We ran hybrid DFT (HSE06) on the (100) face of Bi2CdBa2 in Cmc21 (film thickness 7.5 Å) and found that its calculated VBM–CBM gap is 0.6 eV.